DFT results

Within BLYP, tetragonal InMgZr2 [P4/mmm] (cell parameters taken from Zr2InAl) is found to have a density of states within about 0.2 eV of the Fermi level of 0.935 states/eV per atom and a mean Fermi velocity of 3.026 10⁵ m/s. L12 MnZn3 was studied in LDA (remark: not the ground state), where its density of states within about 0.2 eV of the Fermi level equals 0.494 states/eV per atom, its mean Fermi velocity equals 3.902 10⁵ m/s, its spin polarisation near the Fermi level equals 14.44 % and its largest spin moment on one atom equals 1.892 μB. Measurements on MnZn3 (α) find an ordered moment of 2.5 μB (for Mn, neutron diffraction). HfZr3C4 [Cmmm] was studied in r²SCAN-L, where its density of states within about 0.2 eV of the Fermi level equals 0.136 states/eV per atom. rhombohedral As2Sc3 [R-3m] was studied in r²SCAN, where its density of states within about 0.2 eV of the Fermi level equals 0.798 states/eV per atom.